Computed values

r²SCAN ΔSCF on r²SCAN+rVV10 geometries run on amorphous HfO2 with a surface fluorine density of 6.7 nm⁻², surface Hf atom (bonded to 5 O and F, and to Cl of the adsorbate; 3.2 Å below the adsorbate-free surface's top heavy atom) beside reacted HCl (split into Cl (on Hf) and H (on O)), θ = 0.84 nm⁻² (remark: its lab check passed, but had no case like this; one small patch, and a learned potential made the glass; the surface is metastable, as it has a lower form; other products may be lower; less sure for a transition metal in a compound) finished: Hf 4f7/2 CLS relative to the substrate component = 0.51 eV, ΔBE_initial(Hf 4f7/2) vs. substrate peak = 0.44 eV, Hf 4f7/2 core-level shift from the substrate line (final-state part only) = 0.07 eV